Task: estimate the r2SCAN+U result for Eu3Mn2AmO8 (Amm2, no. 38) (remark: One compound that might be among its lowest competing phases, EuMn4Am3O12 (structure by analogy, space group Pm, with 20 atoms in its primitive cell), went uncalculated, so the energy above the hull may be too low).
Answer: energy above the ground-state hull 30 meV per atom

Q: What does r2SCAN+U give for Na2MnF4 (Pbam, no. 55)?
A: The largest sphere-integrated spin magnetic moment is 4.23 μB, the mean spin splitting ⟨ΔE_s⟩ of the filled bands (topmost 1 eV) is 0.001 eV, the mean spin-splitting energy over the first 1 eV of the unoccupied bands is 0.012 eV and the total energy of the lowest non-AM ordering minus that of the lowest AM ordering is 0.1 meV per magnetic atom.

Task: estimate the r2SCAN+rVV10 result for Rb3SmTb2Te6 (C2/m).
Answer: formation energy per atom -1.66 eV per atom

Q: What does r²SCAN give for ZnMn3Cr8S16 (R3m, no. 160)?
A: The volume is 18.3 Å^3/atom.

Q: What does r²SCAN give for Ru2TiGe (P4/mmm, no. 123)?
A: The abs. cross section per particle volume (small sphere in water, 400–700 nm) is 6.4 μm²/μm³ and the abs. cross section per particle volume (small sphere in water, 700–1350 nm) is 2.4 μm²/μm³.

Task: estimate the r²SCAN result for RaAc2PtO5 (P4/mbm, no. 127).
Answer: avg. Bader charge (Ra) 1.59 e, avg. Bader charge (Pt) 0.66 e, avg. Bader charge (Ac) 2.21 e and avg. Bader charge (O) -1.33 e

Q: What does r2SCAN+rVV10 shifted to the HSE06 gap give for Y3BSe6 (Cmc2_1, no. 36)?
A: The calculated blueshift of the absorption onset from the bandgap is 0.18 eV, the energy at which direct absorption first reaches 10 per micrometre is 3.00 eV, the α at 589 nm (direct transitions only) is 0.00 per μm and the ideal solar cell efficiency for a 0.5 μm thick absorber with direct absorption only is 11.0 %.

Task: estimate the r2SCAN+rVV10 result for Rb2Th2Se5 (Cmce, no. 64).
Answer: mean Rb Bader volume 28.6 Å³, mean Th Bader volume 21.4 Å³ and mean Se Bader volume 34.9 Å³

Q: What does r²SCAN give for 193Ir Mössbauer spectroscopy of Cs3Ir2O6 (R-3, no. 148)?
A: The average isomer shift relative to Ir metal is -0.42 mm/s.

Q: What does r2SCAN+rVV10 give for Ca2Sc2Bi2S (I4/mmm, no. 139)?
A: The optical dielectric constant (real part, 633 nm) is 9.3 and the Im(ε) at 633 nm is 8.8.

Task: estimate the r²SCAN result for MgRuCuZn (Pmmm, no. 47).
Answer: elastic stiffness constant C11 189 GPa, elastic stiffness constant C12 127 GPa, elastic stiffness constant C13 98.3 GPa, elastic stiffness constant C22 221 GPa, elastic stiffness constant C23 83.4 GPa and elastic stiffness constant C33 213 GPa

Task: estimate the r²SCAN result for Ti6Pd5Pt (Cmmm).
Answer: density of states at the Fermi level 0.78 per eV per atom

Task: estimate the r²SCAN result for CaNiPd (Imma, no. 74).
Answer: Ca 3d PDOS at E_F (states/eV/Ca atom) 0.19, Ni 3d PDOS at E_F (states/eV/Ni atom) 0.99 and Pd 4d PDOS at E_F (states/eV/Pd atom) 0.33

Task: estimate the r²SCAN result for Co2Ni2Ir5 (C2/m).
Answer: Co local moment 2.07 μB and Ni local moment 0.78 μB

Q: What does r²SCAN give for Ti4Ta2Ge3C3 (C2/c, no. 15)?
A: The germanium 4p band centre (filled states only, Fermi level at zero) is -3.53 eV, the C 2p orbital occupancy per atom is 3.3 and the carbon 2p band centre (filled states only, Fermi level at zero) is -4.30 eV.

Q: What does r²SCAN give for CrCoP2 (Pmc2_1, no. 26) (remark: metallic, and in good metals electrons carry most of the heat)?
A: The K/μ is 1.35, the longitudinal elastic wave velocity (v_l) is 7.36 km/s, the speed of sound (transverse waves) is 4.49 km/s, the mean acoustic wave velocity is 4.96 km/s, the Debye temperature θ_D is 645 K and the lower limit of lattice thermal conductivity is 1.7 W/(m·K).

Task: estimate the r²SCAN result for Ca2Mg (Cmcm, no. 63).
Answer: ε″ (interband, 3 eV) 3.3 and ε″ (interband, 5 eV) 2.5

Q: What does r2SCAN+rVV10 give for SrHgPaCl6 (P-31c)?
A: The mean Sr Bader volume is 19.6 Å³, the mean Hg Bader volume is 45.1 Å³, the mean Pa Bader volume is 19.9 Å³ and the mean Cl Bader volume is 36.2 Å³.

Task: estimate the r2SCAN+U result for MgFeCrO4 (P4_122, no. 91).
Answer: m_e* along c 13 mₑ

Q: What does r²SCAN give for Y3MgAgAu2In2 (Amm2, no. 38)?
A: The reflectivity at 450 nm is 51 %, the reflectivity at 550 nm is 54 %, the reflectivity at 633 nm is 58 % and the reflectivity at 650 nm is 59 %.

Task: estimate the r²SCAN result for Cr2PaIO8 (Cmmm).
Answer: m_e* along b 0.36 mₑ, m_e* along c 2.1 mₑ and m_e* along a 12 mₑ

Q: What does r2SCAN+rVV10 shifted to the HSE06 gap give for ordered MgTe0.5S0.5 (I-42d, no. 122)?
A: The long-wavelength refractive index is 2.17, the ε_inf is 4.72, the refractive index n (λ = 589 nm) is 2.28, the zero-frequency electronic birefringence Δn(0) is 0.006, the 589 nm birefringence is 0.005 and the V_d is 15.

Q: What does HSE06 give for LiCo2F6 (P4_2nm, no. 102)?
A: The maximum absolute local magnetic moment on Co (atomic-sphere integration) is 3.19 μB and the maximum absolute local magnetic moment on F (atomic-sphere integration) is 0.12 μB.

Task: estimate the r2SCAN+rVV10 result for C24H44N2O4 (P-1, no. 2).
Answer: m_h* (15° from b) 12 mₑ

Task: estimate the r²SCAN result for Sr2CuIrO6 (I4/m, no. 87).
Answer: m_h* (ab plane) 1.6 mₑ and hole effective mass along the c axis 11 mₑ

Q: What does HSE06 give for Li2HgPuCl8 (P2/m)?
A: The calculated lowest direct bandgap is 2.26 eV.

Q: What does r²SCAN give for EuNi2Ge2 (I4/mmm, no. 139)?
A: The resistivity × MFP, worst axis is 15.3 ×10⁻¹⁶ Ω m².

Task: estimate the r2SCAN+rVV10 result for Ag2PoBr8 (C2/m, no. 12).
Answer: avg. Bader charge (Ag) 0.51 e, avg. Bader charge (Po) 1.64 e and avg. Bader charge (Br) -0.33 e

Task: estimate the r²SCAN result for Pr4(SeO3)2(SeO4)F6 (C2/c, no. 15) (remark: 4f levels left out).
Answer: energy above the ground-state hull 0.0 meV per atom and density ρ 5.40 g/cc

Q: What does r2SCAN+rVV10 give for Na3I2Br (Immm, no. 71)?
A: The m_h* along a is 0.50 mₑ and the hole mass along the b-axis is 2.8 mₑ.

Task: estimate the r²SCAN result for Ca3HfPd4 (P4/mmm).
Answer: ε″ (interband, 3 eV) 5.0 and ε″ (interband, 5 eV) 6.8

Q: What does r2SCAN + SOC give for Ti3Pt4Bi2Sb2 (I-42m, no. 121)?
A: The spin splitting of the valence band is 7 meV, the spin-splitting coefficient α_VB is 0.26 eV Å, the conduction band spin-splitting energy is 0.00 meV and the spin-splitting parameter α of the conduction band is 0.09 eV Å.